First-principles data

1. fluorinated m-HfO2(-111) at a coverage of 18.3 F atoms nm⁻², surface Hf atom (bonded to 4 F and 4 O; 2.2 Å below the adsorbate-free surface's top heavy atom) beside intact adsorbed MeSH, at a coverage of 0.76/nm²: r²SCAN ΔSCF on r²SCAN+rVV10 geometries (remark: its lab check passed, but had no case like this; the surface is metastable, as it has a lower form; a bond of the surface opens; less sure for a transition metal in a compound) core-level Hf 4f7/2 binding-energy shift (relative to the substrate's own line) 0.98 eV, initial-state part of the Hf 4f7/2 shift (relative to the substrate's own line) 0.66 eV, final-state (screening) part of the Hf 4f7/2 shift (relative to the substrate's own line) 0.32 eV